HSE06//r2SCAN+rVV10 predicts that α-cristobalite SiO2(101) with 4.9 single silanols per nm², after replacing 1.2 OH per nm² by F (1.63 nm² cell) has a modification-induced vacuum level shift, measured against the potential deep inside the slab of 0.16 eV.